DFT results

1. rocksalt GaN co-doped with 2.08% Zn on the cation sublattice and 2.08% O on the anion sublattice, stress-free, Ga₄₇ZnN₄₇O SQS supercell, one configuration: HSE06 on r2SCAN+rVV10 geometries (remark: the same calculation in r2SCAN+rVV10 missed its lab check) energy relative to the wurtzite phase 934.2 meV per formula unit
2. HfO₂ (polar orthorhombic, Pca2_1) with Ce on 6.25% of cation sites, dopants filling adjacent cation planes in turn, the planes perpendicular to the orthorhombic c axis of the polar phase, Hf₃₀Ce₂O₆₄ cell at zero stress, coherent polarization reversal along the Pbcm pathway, O ions moving across the cation planes: DFT (r2SCAN) (remark: not checked against measurements) ferroelectric switching barrier 175.4 meV per formula unit, ΔE between final and initial polarization states, E_final − E_initial, with dopants kept on their original sites 0.0 meV per formula unit, ½ΔP on switching, c-axis component 70.6 μC/cm2
3. amorphous ternary oxide containing gallium and zinc in a mole ratio of 1 to 2, Ga atom (bonded to 4 O; 3.89 Å from the defect) at interstitial H (charge -1; as H on metal; nearest metals Zn at 1.6 Å, Zn at 1.7 Å, Zn at 2.9 Å, Ga at 3.0 Å and Zn at 3.2 Å): DFT (r2SCAN) (remark: not checked against measurements; a learned potential made the glass; usually not the lowest form at this charge; without the cell's charged background, about 0.2 eV higher per unit of positive charge; with the core hole its sign may differ) Ga 1s BE shift (initial state only) vs. mean Ga BE of the defect-free film -0.11 eV, initial-state contribution to the Ga 1s binding energy shift, referenced to the same atom with no defect present 0.01 eV
4. a shorted capacitor of tetragonal (P4mm) PbTiO3 (001) between SrO-ended SrRuO3(001) electrodes, 13 cation planes thick, ending in TiO2, cubic perovskite SrRuO3 strained to fit the film, abrupt single-domain model, polarity named as it started: PBEsol with a finer k-mesh on r2SCAN+rVV10 geometries (remark: the same calculation in HSE06 missed its lab check; the film lost most of its polarization as it relaxed; sensitive to spin; a band edge may be pinned at the Fermi level) conduction-band offset from the electrode Fermi level (P away from the interface) 0.79 eV, n-type Schottky barrier with polarisation pointing towards the interface 0.32 eV, hole barrier Φ_h at the interface with negative bound polarization charge 0.73 eV, hole barrier Φ_h at the interface with positive bound polarization charge 1.20 eV
5. single-layer In₂S₃ with an α-In₂Se₃-type structure, at +4% biaxial strain, in a form with sixfold metals and the middle anion moved along a lattice vector, on the polar form's lattice: DFT-PBEsol (remark: not checked against measurements) relative energy with respect to the polar structure 81.47 meV per 5-atom cell
6. (Sb, N) co-doped anatase TiO₂ (1 Sb_Ti + 1 N_O in 8 f.u.), most stable arrangement identified, cell fully relaxed at 0 GPa: DFT (LDA) (remark: the same calculation in r2SCAN+rVV10 missed its lab check; these methods wrongly put other TiO2 phases below rutile) energy relative to rutile 5.7 meV per formula unit
7. Si(100)-(2×1), with one OH and one H on each dimer, and every OH on the same side of the row, reaction O-[C3H9Si]* + MoO2Cl2 → O-MoOCl2(O[C3H9Si])* at a full inhibitor layer of (dimethylamino)trimethylsilane (bound by SiMe3(NMe2) + H* → SiC3H9* + C2H7N; 3.4 per nm²), 1.18 nm² cell: r2SCAN+rVV10 (remark: not checked against measurements) energy of the transition state with respect to the separated reactants 2.01 eV, activation barrier relative to the adsorbed state 2.35 eV, adsorbed-product state energy with respect to the isolated reactants 0.43 eV
8. NiCl₂ (bulk) [R-3m], etch reaction NiCl2(s) + 2 PEt3(g) → NiCl2(PEt3)2(g): RPBE//r2SCAN+rVV10 (remark: only r2SCAN+rVV10 has a lab check's verdict; another spin state is close in energy) total reaction energy per atom removed -1.42 eV
9. isolated neutral Co–Cu diatomic system, b = 0 trajectory on the lowest electronic state found, as a function of relative translational energy: scalar-relativistic LDA (remark: not checked against measurements) distance of closest approach at 1000 eV 0.527 Å, distance of closest approach at 3000 eV 0.3766 Å
10. Σ83 (119)[1-10] symmetric tilt grain boundary in rock-salt MgO: hybrid DFT (HSE06) (remark: not checked against measurements) GB energy 1.968 J/m2
11. Ir [#225], B step edge (close-packed, triangular microfacet) on the (111) face, one atomic layer in height, derived from (221) without reconstruction, steps separated by terraces of width 7.8 Å: DFT-PBEsol (remark: such dipoles came out smaller than the few measured ones) step-edge dipole p_step per unit cell along the step (positive if the work function drops) 0.210 D
12. N vacancy near the interface of SiO₂ on Si₃N₄, d = 0.3 Å from interface 2 into a-Si₃N₄, local coordination 3 × Si: HISS (remark: one site in one model; the same calculation in HSE06 missed its lab check) Hubbard U of the defect level, U_eff, with q = 0 as the middle charge state -1.35 eV
13. reaction MoH2(cyclo[CCHCHCHCH])(Cp)* → MoH2(Cp)* + cyclo[CCHCHCHCH]* on Mo(321): r2SCAN+rVV10//rev-vdW-DF2 (remark: this method puts whole depositions too far uphill) reaction energy with each species adsorbed separately -0.56 eV
14. C54 TiSi₂(001)/F/C54 TiSi₂(001) stack with an interfacial F coverage of 3.4 atoms/nm², layers listed bottom to top, close-packed rows aligned, a < b < c setting: DFT-PBEsol (remark: the same calculation in r2SCAN missed its lab check; an idealized interface; the parted faces rebuild) minimum work of separation 2.39 J/m2
15. CoSi₂, (335) facet, CaF₂ structure, non-reconstructed, cut off-axis from (111), complete Si–Co–Si sandwich atop each terrace, step-edge termination of minimum PBEsol energy midway between the Si-rich and Co-rich limits, fewest neighbors on Si (5), 1 more Si per edge repeat than bulk and terraces account for: LDA on rescaled PBEsol geometries (remark: not checked against measurements) surface energy per unit area (chemical potentials midway between the pure elements' limits) 2.1 J/m2
16. the reactant complex of the gas-phase abstraction Ir(EtCp)(chd) + H → Ir(cyclo[C(CHCH3)CHCHCHCH])(chd) + H2, doublet; chd: 1,3-cyclohexadiene: ωB97X-D3(BJ) C–H distance (bond broken in the reaction) 1.10 Å, Mayer bond order for the carbon–hydrogen bond that undergoes cleavage in the reaction 0.94, H–H distance (bond formed in the reaction) 5.39 Å, Mayer bond index for the H-H bond formed by the reaction 0.00
17. the gas-phase dissociative electron attachment e⁻ + MoCl → Mo⁻ + Cl: r2SCAN-D4//ωB97X-D3(BJ) (remark: not checked against measurements) thermochemical onset at 0 K 3.44 eV
18. dried non-crystalline SiO₂ with strained, surface-exposed Si and free OH at an areal density of 1.4 nm⁻², C atom (bonded to 3 H and N; one of 4 alike) of intact adsorbed SiMe2(NMe2)2, at a coverage of 0.69/nm²: PBEsol ΔSCF on r2SCAN+rVV10 geometries (remark: its lab check passed, but had no case like this; one small patch, and a learned potential made the glass; the surface is metastable, as it has a lower form) C 1s core ionization energy (relative to the vacuum level of the surface with no adsorbate, calibrated using one experimental peak) 291.78 eV
19. YSi [Cmcm], stoichiometric crystal: PBEsol + transition-state theory with r2SCAN vibrations (remark: the same calculation in r2SCAN missed its lab check on diffusion in compounds; a lower path may exist) Arrhenius activation energy of the a-axis mass-transport diffusion coefficient of complete formula units (not a tracer coefficient) at 300 °C 4.42 eV, lg(D_∥a/(cm²/s)) for net, non-tracer transport of complete formula units, T = 100 °C -60.1, lg(D_∥a/(cm²/s)) for net, non-tracer transport of complete formula units, T = 300 °C -39.2, lg(D_∥a/(cm²/s)) for net, non-tracer transport of complete formula units, T = 400 °C -33.4
20. amorphous InGaZnO4 of low density (5.24 g/cm³), Ga atom (bonded to 4 O at 1.79 to 1.91 Å), defect-free, quenched sample 8: DFT (r2SCAN) (remark: such values missed their lab check; a learned potential made the glass) ⁷¹Ga NMR quadrupolar coupling parameter C_Q -22.0 MHz, η_Q 0.53
21. a free-standing (101) film of 8 cation layers cut from polar orthorhombic (Pca21) HfO2, polar axis c, with 3 × (O replaced by NH) on each face per 36 Å² cell: r2SCAN+rVV10 (remark: not checked against measurements; it may have no barrier to the lower form; only metastable) average bond length of NH coordinated to 3 cations on the negatively polarized surface 2.25 Å, average Bader charge q_B of NH bridging 3 cations on the negatively polarised face -1.24 e, average bond length of NH₂ coordinated to 1 cation on the negatively polarized surface 2.05 Å, mean q_Bader of NH₂ bound to 1 cation (P− surface) -0.61 e, mean cation–O bond length for 3-coordinate O on the negatively polarized surface 2.09 Å, mean Bader charge on O atoms coordinated to 3 cations on the negatively poled surface -1.31 e
22. gaseous Fe(CO)(NO), name: carbonyl(nitrosyl)iron: binary-encounter-Bethe (BEB) theory on Hartree-Fock orbitals with an ωB97M-V threshold (remark: not checked against measurements; its ionization threshold is unsure; Hartree-Fock's electronic state may differ from DFT's; spin-contaminated) total cross section for ionization by electron impact at 8 eV 0.0433 Å², total cross section for ionization by electron impact at 10 eV 0.245 Å², total cross section for ionization by electron impact at 12 eV 0.518 Å², total cross section for ionization by electron impact at 15 eV 1.03 Å², total cross section for ionization by electron impact at 20 eV 2.28 Å², total cross section for ionization by electron impact at 30 eV 4.73 Å²
23. HfF₄ (100), reaction Hf* + F* + Htfac(g) → Hf(tfac)* + HF(g) (tfac = trifluoroacetylacetonate) at a top Hf atom (originally bonded to 6 F), surface area of 1.52 nm² per cell: rev-vdW-DF2//r2SCAN+rVV10 (remark: not checked against measurements) ΔE_rxn for the ligand-uptake step -0.70 eV
24. gaseous SnMe3(GeH3)⁺, doublet, cation of: (germyl)trimethyltin: ωB97X-D3(BJ) distance from central Sn to ligand C 2.111 Å, Sn–Ge interatomic distance 2.859 Å, ∠C–Sn–C 118 degrees, smallest carbon–tin–germanium angle 97 degrees, θ_max(C–Sn–Ge) 98 degrees
25. alpha-quartz GeO2 [P3121], interstitial Ti: hybrid DFT (HSE06) (remark: a lower state may be missing; this method missed its lab check on levels) zero-phonon energy for hole capture at a centre of charge +1 3.49 eV, E_rel (h⁺ capture at q = +1) 1.11 eV, mean energy of the phonons coupled to hole capture by a centre of charge +1 81 meV, Huang–Rhys factor (lower bound) for hole capture in the +1 charge state 13.8, classical activation energy for non-radiative capture of a hole by the defect with charge +1 1.27 eV, emission maximum assuming radiative hole capture by a center of charge +1 2.38 eV
26. hydroxylated α-Al₂O₃(0001) slab carrying 15.3 bridging OH groups per square nanometer of surface, Al atom (in AlCl2; bonded to 2 Cl, and to 3 O of the surface) of the adsorbed product of the step O-H* + AlCl3 → O-AlCl2* + HCl, at a coverage of 0.73/nm²: PBEsol ΔSCF on r2SCAN+rVV10 geometries (remark: its lab check passed, but had no case like this; its calibration, in a metal, may not carry over; the product may have lower forms) Al 2p3/2 core ionization energy (relative to the vacuum level of the surface with no adsorbate, calibrated using one experimental peak) 78.43 eV
27. lanthanum and yttrium co-doped monoclinic HfO₂ (P21/c) on 6.25% and 6.25% of cation sites respectively, with 3.12% of O sites vacant for charge compensation, stress-free, Hf₂₈La₂Y₂O₆₂ SQS supercell, one configuration: DFT-PBEsol (remark: not checked against measurements) energy relative to the polar orthorhombic Pca2_1 phase -24.4 meV per formula unit
28. otherwise clean Ge(001)-2×1, reaction Br* + H* → HBr(g) (recombinative desorption) at neighbouring atoms of two dimers in one row (Ge-Br and Ge-H), 2.56 nm² cell: rev-vdW-DF2//r2SCAN+rVV10 (remark: r2SCAN+rVV10 missed its lab check on barriers; no saddle was found) E_act 1.64 eV
29. C [#227], Mg interstitial (Mgᵢ): hybrid DFT (HSE06) (remark: the carriers may be the host's own; a lower state may be missing; this method missed its lab check on levels) spectral width of the emission at T = 300 K (h⁺ capture, initial q = 0) 0.45 eV
30. clean W(110) surface, MoOCl4 adsorbed on a full inhibitor layer of butylphosphonic acid (bound by BuPO3H2 → PC4H10O3* + ½ H2; 5.4 per nm²), A = 1.48 nm² per cell: rev-vdW-DF2//r2SCAN+rVV10 (remark: not checked against measurements; the adsorbed precursor is ionized, so this holds only at about one per cell) non-dissociative adsorption energy (negative if bound) -1.95 eV
31. amorphous multicomponent oxide with In, Ga and Zn cations in a mole ratio of 1:3:6, Zn atom (bonded to 4 O; 1.94 Å from the defect) at an O vacancy (charge +2; the missing O was bonded to 1 Ga and 3 Zn; nearest metals Zn at 1.9 Å, Zn at 2.4 Å, Ga at 2.8 Å, Zn at 3.0 Å and Zn at 3.1 Å): LAK on r2SCAN geometries (remark: such values missed their lab check; a learned potential made the glass) C_Q(⁶⁷Zn) 32.8 MHz
32. amorphous ternary oxide containing indium and zinc in a mole ratio of 5 to 1, O atom (bonded to 4 In at 2.08 to 2.34 Å), defect-free, melt-quenched sample 2: LAK on r2SCAN geometries (remark: such values missed their lab check; a learned potential made the glass) C_Q(¹⁷O) 2.34 MHz